Task: estimate the SevenNet-0 (machine-learned potential) result for HfNbO6Sr2 (P4/mmm, tetragonal).
Answer: elastic constant C44 51.80 GPa